Formula & Theory & Remark & Bond dissociation energy at 298 K (as an enthalpy) [kJ mol⁻¹] & Gibbs free energy of reaction at 298 K and 1 bar [kJ mol⁻¹] & Gibbs free energy of reaction at 500 K and 1 bar [kJ mol⁻¹] & Gibbs free energy of reaction at 700 K and 1 bar [kJ mol⁻¹] \\
\hline
gas-phase reaction Ru(PF3)4 → Ru(PF3)3 + PF3 & ωB97M-V//PBE0-D3(BJ) & this method missed its lab check; a ground state's spin is unsure & 174.9 & 122 & 84 & 46 \\